{"formula": "Zr3TeSeS4", "case": "two-dimensional crystal", "xc": "DFT-PBEsol", "hole mass (harmonic mean over directions) [m_e]": 0.218}
{"formula": "C26H16O2", "sg": "P2_1/c, #14", "case": "at 1 GPa", "xc": "rVV10", "hole mass (harmonic mean over directions) [m_e]": 1.564}
{"formula": "C6H16O14", "sg": "P-1", "xc": "DFT-r2SCAN", "hole mass (harmonic mean over directions) [m_e]": 1.707}
{"formula": "RbF5", "sg": "I4_1/amd, #141", "xc": "DFT-r2SCAN", "remark": "doubtful", "hole mass (harmonic mean over directions) [m_e]": 0.547}
{"formula": "C7H3F2As", "sg": "P2_1/m, #11", "case": "at 2 GPa", "xc": "HSE06+D3", "remark": "doubtful", "hole mass (harmonic mean over directions) [m_e]": 2.156}
{"formula": "Zn3P2O8", "sg": "P-1, #2", "xc": "r2SCAN+D4", "hole mass (harmonic mean over directions) [m_e]": 1.692}
{"formula": "C6H2I4", "sg": "P21/c", "xc": "DFT (LDA)", "remark": "doubtful", "hole mass (harmonic mean over directions) [m_e]": 1.408}
{"formula": "CdMg2I6", "sg": "C2/m, #12", "case": "at 2 GPa", "xc": "DFT (LDA)", "remark": "doubtful", "hole mass (harmonic mean over directions) [m_e]": 0.793}
{"formula": "GdOH", "sg": "R-3m", "xc": "DFT-PBEsol", "hole mass (harmonic mean over directions) [m_e]": 0.790, "largest spin moment on one atom [μB]": 6.776}
{"formula": "In2Al2STe3", "sg": "P3m1", "case": "+2% biaxial strain in the (0001) plane", "xc": "r2SCAN+D3(BJ)", "hole mass (harmonic mean over directions) [m_e]": 0.258, "energy relative to the unstrained cell [meV/atom]": 6.289, "mean in-plane stress, positive in tension [GPa]": 1.583}
{"formula": "ZnN6", "sg": "C2, #5", "case": "-1% biaxial strain in the (001) plane", "xc": "DFT-PBEsol", "hole mass (harmonic mean over directions) [m_e]": 1.700, "energy relative to the unstrained cell [meV/atom]": 0.658, "mean in-plane stress, positive in tension [GPa]": -0.481}
{"formula": "C12H10Cl2ZnN2O4", "sg": "P-1", "case": "on the lattice of C12H10Cl2HgN2O4", "xc": "DFT (LDA)", "hole mass (harmonic mean over directions) [m_e]": 4.118}
{"formula": "SrS3", "sg": "P-42_1m, #113", "xc": "DFT-r2SCAN", "hole mass (harmonic mean over directions) [m_e]": 1.319, "shear modulus (Hill average) [GPa]": 25.75, "Young's modulus (Hill average) [GPa]": 64.35, "elastic constant C11 [GPa]": 75.15, "elastic constant C12 [GPa]": 44.27}
{"formula": "Lu2ScAlO6", "sg": "C2/m", "case": "+1.5% uniaxial strain along [010]", "xc": "DFT-PBEsol", "hole mass (harmonic mean over directions) [m_e]": 1.257, "energy relative to the unstrained cell [meV/atom]": 1.952, "uniaxial stress, positive in tension [GPa]": 3.763}
{"formula": "C10H10Br2N2", "sg": "P-1, #2", "xc": "rVV10", "remark": "doubtful", "hole mass (harmonic mean over directions) [m_e]": 4.107}
{"formula": "ScBr3", "sg": "P63/m", "xc": "DFT-PBEsol", "hole mass (harmonic mean over directions) [m_e]": 0.628, "shear modulus (Hill average) [GPa]": 6.61, "Young's modulus (Hill average) [GPa]": 16.06, "elastic constant C11 [GPa]": 6.41, "elastic constant C12 [GPa]": 1.59}
{"formula": "CdS", "sg": "P3m1, #156", "xc": "SG4", "hole mass (harmonic mean over directions) [m_e]": 0.298, "measured": "CdS (P63mc): hole mass 0.8 m_e (density-of-states)"}
{"formula": "RbCN", "sg": "Pmmn", "xc": "DFT-PBEsol", "hole mass (harmonic mean over directions) [m_e]": 3.282, "shear modulus (Hill average) [GPa]": 4.34, "Young's modulus (Hill average) [GPa]": 11.89, "Poisson's ratio (Hill average)": 0.368, "longitudinal speed of sound in a polycrystal [km/s]": 2.943}
{"formula": "Ba2SeH2", "sg": "I4/mmm, #139", "case": "+1.6% uniaxial strain along [100]", "xc": "DFT-PBEsol", "remark": "doubtful: two programs disagree under PBEsol", "hole mass (harmonic mean over directions) [m_e]": 2.293}
{"formula": "Bi2CuAgO2Se2", "sg": "P-4m2, #115", "xc": "TASK", "hole mass (harmonic mean over directions) [m_e]": 0.612}
{"formula": "C22H14N2", "sg": "P2_1/c, #14", "case": "at 4 GPa", "xc": "optB86b-vdW", "hole mass (harmonic mean over directions) [m_e]": 1.715}
{"formula": "Ba5BiAsO2", "sg": "Cm", "case": "on the lattice of Ba5BiSbO2", "xc": "DFT-PBEsol", "remark": "doubtful", "hole mass (harmonic mean over directions) [m_e]": 1.243}
{"formula": "6H-ZnS", "sg": "P6_3mc, #186", "case": "-3% uniaxial strain along [11-20]", "xc": "DFT-HSE06", "hole mass (harmonic mean over directions) [m_e]": 0.472, "measured": "unstrained ZnS (phase not stated): hole mass 0.59 m_e"}
{"formula": "C2N2Te3", "sg": "Pnma", "xc": "DFT (LDA)", "remark": "doubtful", "hole mass (harmonic mean over directions) [m_e]": 0.761}